Simulation summary

crystal	space group	system	functional	remark	result
gas-phase proton-transfer reaction IrF$_6$ + N$_2$H$_4$ → Ir(NH$_2$NH)F$_5$ + HF	-	-	PW6B95-D3(BJ) on a saddle from the learned potential OrbMol-v2	not checked against measurements; DFT didn't confirm this saddle; strong spin-orbit coupling is left out	transition-state electronic energy relative to the separated reactants (doublet path, step 2 of 2) -87.0 kJ/mol
bare TiN(100)	-	MoCl5 adsorbed on a full inhibitor layer of hexafluoroacetylacetone (enol) (bound by Hhfac → C5HO2F6* + ½ H2; 2.8 per nm²), less one molecule per cell,, 1.78 nm² cell	r²SCAN+rVV10	not checked against measurements; its electronic state is in doubt	E$_{ads}$ of the molecule (negative = bound) -4.69 eV
atomic H adsorbed on Ni/Si-terminated NiSi(111) precovered with 0.6 iPr-dad per nm²	-	1.54 nm² cell, iPr-dad: 1,4-diisopropyl-1,4-diazabutadiene	rev-vdW-DF2	-	shortest interfacial H–Si bond, adsorbate H to surface Si 1.51 Å
SiHCl$_3$ on Si-terminated tetragonal MoSi$_2$(112) with 16.9 preadsorbed F atoms per nm²	-	simulation cell of 1.24 nm² in the surface plane	rev-vdW-DF2	the surface itself rearranges; may include a further rebuilding of the surface	Bader charge on the adsorbate (net) 0.04 e; Δφ on adsorption -0.31 eV; harmonic ν$_{max}$ of the adsorbate 2238 cm⁻¹
molybdenum (Mo)	No. 229	freestanding [111]-oriented nanowire, 0.86 nm in diameter,, 10 atoms per unit cell, T = 300 K, transport along the wire axis	PBEsol on rescaled r²SCAN geometries	not checked against measurements; functionals differ widely on its moments; the k-mesh may miscount a channel	Sharvin conductance at a Fermi-level offset of -0.2 eV 9.11 G₀; Sharvin conductance at a Fermi-level offset of -0.1 eV 9.55 G₀; Sharvin conductance at a Fermi-level offset of +0.1 eV 11.8 G₀; Sharvin conductance at a Fermi-level offset of +0.2 eV 14.1 G₀
fluorinated monoclinic HfO2(-111), with 18.3 F per nm²	-	one impact of a neutral 35 eV Ar atom, incident along the normal, aimed at a point 0.1 Å from the middle of the widest gap between the top atoms, on a line that passes 1.73 Å from F 1.0 Å above the top and 1.85 Å from F 0.3 Å above the top, slab at 0 K, at the moment of the greatest force on the projectile	r²SCAN	not checked against measurements; one trajectory, not a mean	relative potential energy (reference: substrate at rest, projectile far from the surface) 25.30 eV
adlayer of RhCp on Rh(111)	-	simulation cell of 1.57 nm² in the surface plane	rev-vdW-DF2	not checked against measurements	adlayer formation energy per adsorbate at 5.7/nm², with bulk Rh, gaseous CH$_4$ and gaseous H$_2$ as reference states 6.00 eV
the reaction SiHF3* → SiF3* + H* on Si-terminated C54-TiSi2(111)	-	-	rev-vdW-DF2	not checked against measurements; a pose with a barely broken bond is lower	surface reaction energy ΔE, each adsorbate in its own cell -0.52 eV
GaF(NH$_2$)⁺ → Ga(NH$_2$)⁺ + F (gas phase)	-	-	ωB97M-V//ωB97X-D3(BJ)	not checked against measurements	dissociation energy (T = 0 K) 4.08 eV
gas-phase dissociative electron attachment e⁻ + Al(iBu) → Al + iBu⁻	-	-	B2GP-PLYP-D3(BJ)//ωB97X-D3(BJ)	not checked against measurements	E$_{th}$ (thermochemical, 0 K) 2.77 eV
coincidence interface of Mo(110) with β-Si3N4(0001)	-	coincidence-site match of 15:2 surface cells, θ = 19.5°, Si$_3$N$_4$ strain 3.6%, 1.5%	r²SCAN	an idealized interface; the partner is strained, as a thick film wouldn't be; a lower structure may exist	shortest distance between molybdenum and nitrogen atoms on opposite sides of the interface 2.11 Å; shortest distance between molybdenum and silicon atoms on opposite sides of the interface 2.39 Å
TaCl adsorbed on N-terminated ε-TaN(10-11)	-	-	rev-vdW-DF2	this method missed its lab check	formation energy with Ta(s), HCl(g) and H$_2$(g) as reference states -1.39 eV
α-cristobalite SiO$_2$(101) with a surface fluorine density of 4.9 nm⁻²	-	etch step (*O)2SiF2 + HF(g) + HF(g) → (*O)SiF3 + *OH + HF(g) (HF breaking the Si-O back bond, with a second HF as the proton's relay; once the site has reacted with 1 HF), periodic slab with a lateral area of 1.63 nm²	rev-vdW-DF2//r²SCAN+rVV10	not checked against measurements	ΔE$_{ads}$ of the co-adsorbed reactant pair (negative if favorable) -0.59 eV; E(separated products) − E(separated reactants) -0.18 eV; E(separated products) − E(separated reactants) at the best site found -0.46 eV; relative energy of the adsorbed product state (separated reactants = 0) -0.42 eV
O adatom on Ir(111) precovered with 5.8 CH per nm²	-	simulation cell of 1.03 nm² in the surface plane	rev-vdW-DF2	-	Bader charge on the adsorbate (net) -0.76 e; Δφ on adsorption 0.08 eV; harmonic ν$_{max}$ of the adsorbate 502 cm⁻¹
non-crystalline InGaZnO$_4$	-	Zn atom (neighbours O at 1.89, 1.95, 2.01 and 2.04 Å; nearest metal In at 2.99 Å; 3.77 Å from the defect) at interstitial H (charge +1; as a hydroxyl; nearest metals Ga at 2.3 Å, In at 2.6 Å, Ga at 2.6 Å, Zn at 2.7 Å and Ga at 2.9 Å)	LAK ΔSCF on r²SCAN geometries	not checked against measurements; a learned potential made the glass; without the cell's charged background, about 0.2 eV higher per unit of positive charge	ΔE$_B$(Zn 2p) with respect to the pristine-film Zn average -0.25 eV
aqueous-phase scission of the indium–oxygen bond in InF$_2$(H$_2$O)-OIn(OH)$_2$(H$_2$O) (a molecular model for In$_2$O$_3$) by HF	-	1 M etchant, 3 more waters treated explicitly, bond from the metal to the incoming group forms first	r²SCAN-D4/SMD//B3LYP-D4	this method missed its lab check; the change with temperature is unreliable; the metal has fewer neighbors than in many solids, so may react far more easily than its film; the metal may hold too few waters; ωB97M-V's barriers on metals are below measured ones; forms with a further bridge, which can be much lower, were left out	log10(k$_{Eyring}$/s⁻¹) per bond at 80 °C with 1 mol/L etchant 5.9